DFT results

formula; symmetry; system; theory; remark; result
Cr₄Mo₃; I4/mmm; (110) face, 4.2 Å film; DFT (PBEsol); -; surface energy 3.04 J/m2
InAl₇Ir₂Ba₂; P2/m; -; HSE06 hybrid DFT; -; calculated band gap 0.00 eV
Rh₃RuHf₄; I4/mmm; (100) face, 9.0 Å film; r2SCAN meta-GGA; -; surface energy 1.73 J/m2
VMg₂I₆; P-1; substitutional S on the I site (S_I) (next to 3 Mg), 1 in 24; DSH; doubtful; "calculated widest gap near the Fermi level 2.645 eV; calculated gap between filled and empty levels 2.645 eV"
Mo₅W₂Ta; P4₂/mmc; -; MACE-MPA-0 (machine-learned potential); -; formation energy -0.07 eV/atom
TiHfU₂Cs₂Te₁₀; P2/m; -; PET-OMat-S (machine-learned potential); -; formation energy -0.83 eV/atom
Co₆VGe; P4/mmm; neutral vanadium-site vacancy (v_V), 32-atom cell, from the pure elements; DFT (PBEsol); doubtful; formation energy 3.16 eV
chalcopyrite ZnGeAs₂; I-42d; substitutional B on the Ge site (BGe), 1 in 8; vdW-DF2; doubtful: it includes the strain energy of another functional's geometry; substitution energy 1.10 eV
AlZnAsSe; R3m; -; LAK; -; mean electron effective mass 0.17 m_e
TlRuSr₂O₆; C2/m; substitutional La on the Sr site (LaSr), 1 in 6; HSE06 hybrid DFT; not the ground state; "calculated widest gap near the Fermi level 0.833 eV; calculated gap between filled and empty levels 0.000 eV; net spin moment of the cell 8 μB; largest spin moment on one atom 2.044 μB"
In₃SbS₆; P2₁/m; (010) face, 7.7 Å film; DFT-LDA; -; electron affinity 4.42 eV
VK₂Br₆; C2/m; (001) face, 5.9 Å film; HSE06 hybrid DFT; -; calculated band gap 1.93 eV